Calculated properties

| crystal | symmetry | method | lowest ω_opt(Γ) (< 0 if imaginary) [cm^-1] |
|---|---|---|---|
| tetragonal In₂O₂Te | I4/mmm, tetragonal | PBEsol | -37.25 |